Calculated properties

crystal, system, theory, remark, result
hydroxylated anatase TiO₂(001) surface (4.7 terminal OH/nm²), "I atom (in HI2OTi; bonded to Ti; accepting an H bond from O; one of 2 alike) of the adsorbed product of the step O-TiI3* + H2O → O-TiI2(OH)* + HI (earlier: TiI4 binds at O-H and loses I as HI), adsorption density 0.78 nm⁻²", HSE06 ΔSCF on r2SCAN+rVV10 geometries, not checked against measurements; the real surface's full reconstruction is left out; the product may have lower forms, core-level I 3d5/2 binding-energy shift (relative to I bonded to Ti in gaseous titanium tetraiodide) -1.59 eV
"bare CoSi2(111), ending in a Si-Co-Si trilayer", "I atom (in HfI3; bonded to Hf, and to Si of the surface; one of 2 alike) of reacted HfI4 (split into HfI3 (on Co and Si) and I (on Co and Si)), coverage 0.91 per nm²", PBEsol ΔSCF on r2SCAN+rVV10 geometries, not checked against measurements; other products may be lower, I 3d5/2 binding energy shift relative to I bonded to Hf in gas-phase HfI₄ (work function of the adsorbate-free surface added) -1.80 eV
(111)-oriented TiN with one NH on every N site of the next growth layer, "I atom (no bond to the surface; accepting 3 H bonds from N; one of 2 alike) of reacted SiH2I2 (split into SiH2 (on N) and 2 × I (with no bond to the surface)), adsorption density 1.08 nm⁻²", r2SCAN ΔSCF on r2SCAN+rVV10 geometries, "not checked against measurements; an idealized termination; other products may be lower; a charge-transfer final state, so the main line may lie higher", "I 3d5/2 binding energy shift relative to I bonded to Si in gas-phase SiH₂I₂ (work function of the adsorbate-free surface added) -6.47 eV; I 3d5/2 BE shift due to final-state effects, referenced to I bound to Si in SiH₂I₂ vapor (WF of the adsorbate-free surface added to the BE) -2.18 eV"
Ru(0001) surface with a 1/4 ML p(2×2) oxygen adlayer in hcp hollow sites, "I atom (bonded to Si) of intact adsorbed SiI4, adsorption density 0.99 nm⁻²", PBEsol ΔSCF on r2SCAN+rVV10 geometries, "not checked against measurements; at best metastable, as a reacted form is lower; a charge-transfer final state, so the main line may lie higher", I 3d5/2 binding energy shift relative to I bonded to Si in gas-phase SiI₄ (work function of the adsorbate-free surface added) -1.94 eV